Calculations on the barium strontium ruthenium oxide BaSrRu2O6 (space group #44) with DFT (r2SCAN) yield a ΔH_f of -2.06 eV atom⁻¹.
With DFT (r2SCAN), we obtain for W3TeO12 (space group R-3) a ΔH_f of -1.97 eV atom⁻¹.